Calculated properties

* interstitial H in amorphous InGaZnO4 (cooled at 3 K/ps), mean over sites: HISS + transition-state theory with r2SCAN prefactors (remark: a learned potential made the glass; not checked against measurements) log10 of the lowest-barrier hop's rate per second (charge +1, the proton moves to another O, at 100 °C) 4.3, log10 of the lowest-barrier hop's rate per second (charge +1, the proton moves to another O, at 250 °C) 6.8, log10 of the lowest-barrier hop's rate per second (charge +1, the proton moves to another O, at 400 °C) 8.0